DFT results

- non-crystalline hafnium silicon aluminum oxide (Si/(Hf+Si+Al) = 0.1, Al/(Hf+Si+Al) = 0.05): r2SCAN (remark: a learned potential made the glass) static dielectric constant 16.1